| formula | symmetry | method | result |
|---|---|---|---|
| La2PdGa3 | Fmmm | r²SCAN | enthalpy of formation -0.82 eV/atom |
| MnCo3Ga2 | Cmmm | r²SCAN | elastic stiffness constant C44 122 GPa; elastic stiffness constant C55 141 GPa; elastic stiffness constant C66 69.0 GPa |